At the r2SCAN+D3(BJ) level, Hf2S3Se3Zr in #156 (biaxially strained by -1.5% in the (0001) plane) shows a strain energy Es of 5.551 meV per atom and an avg. in-plane stress (+ = tension) of -2.512 GPa.
At the MACE-MPA-0 (machine-learned potential) level, ordered Ta1.5Nb1.5VN4 in #156 (uniaxial strain ∥ [11-20]: -3%) shows a strain energy Es of 13.80 meV per atom and a uniaxial tensile stress (negative in compression) of -14.45 GPa.
According to PBE+D3(BJ), t-Te (shear strain of +1.5% between the [1-100] and [0001] directions) has a strain energy Es of 1.122 meV per atom and a shearing stress (τ) of 0.762 GPa.
According to DFT-PBE, Pb7S4Se3 in R-3m (-3% uniaxial strain along [11-20]) has a strain energy Es of 5.004 meV per atom and a uniaxial tensile stress (negative in compression) of -1.885 GPa.